Task: estimate the r2SCAN meta-GGA result for the (001) surface of La2Pd4GaGe3 in P4mm.
Answer: E_ad (intact H2S, r2SCAN) -0.58 eV

Task: estimate the r2SCAN meta-GGA result for the (11-21) surface of WNiP in P-62m.
Answer: E_ad (intact H2S, r2SCAN) -1.23 eV

Task: estimate the r2SCAN meta-GGA result for the (011) surface of La3Pt4Al4 in Immm.
Answer: E_ad (intact H2S, r2SCAN) -0.62 eV

Q: What does r2SCAN meta-GGA give for the (110) surface of Ho3Ni6Ga2 in Im-3m?
A: The E_ad (intact H2S, r2SCAN) is -0.73 eV.

Task: estimate the r2SCAN meta-GGA result for the (112) surface of W2NiB2 in Immm.
Answer: E_ad (intact H2S, r2SCAN) -1.31 eV

Task: estimate the r2SCAN meta-GGA result for the (001) surface of YNi9Zn2 in P4/mbm.
Answer: E_ad (intact H2S, r2SCAN) -0.92 eV

Q: What does r2SCAN meta-GGA give for the (11-21) surface of hexagonal Pd2Ge in P-62m?
A: The E_ad (intact H2S, r2SCAN) is -0.84 eV.

Task: estimate the r2SCAN meta-GGA result for the (112) surface of Hf3Ni7Si4 in C2/m.
Answer: E_ad (intact H2S, r2SCAN) -0.99 eV